rev-vdW-DF2 predicts that the dissociation of Ir(hfac)(CO)₂* into Ir(CO)₂* and hfac* on Ir(211) (hfac: hexafluoroacetylacetonate) has a Ir-O distance in the transition state (breaking bond) of 3.08 Å, a magnitude of the transition state's imaginary frequency (rigid slab) of 49 cm-1, a net Bader charge on the adsorbate in the transition state of -0.76 e and a zero-point correction to the forward barrier of 0.01 eV.